r2SCAN+rVV10 on rescaled r2SCAN geometries run on NbC [Fm-3m], Cl trapped at a vacancy of Nb (remark: not checked against measurements; the small cell strains the interstitial, raising its energy) finished: log10 of the vacancies per host atom needed to trap half of the Cl (100 °C) = -70.4, log10 of the vacancies per host atom needed to trap half of the Cl (400 °C) = -39.0, log10 of the vacancies per host atom needed to trap half of the Cl (800 °C) = -24.5
RPBE on rescaled r2SCAN geometries run on MoP [P6̄m2], V_P–Cl complex (remark: not checked against measurements) finished: log10 of the vacancies per host atom needed to trap half of the Cl (100 °C) = -81.0, log10 of the vacancies per host atom needed to trap half of the Cl (400 °C) = -45.2, log10 of the vacancies per host atom needed to trap half of the Cl (800 °C) = -28.6